Computed values

compound; space group; system; method; surface energy σ [J/m²]
C12H6Br2Cu2FeN8; C2/c; (100) surface plane, terminated by Cu over C; r2SCAN+rVV10; 0.24
Cu2Ba2O3; C2/m; (111) surface plane, terminated by O over Cu; r2SCAN; 0.39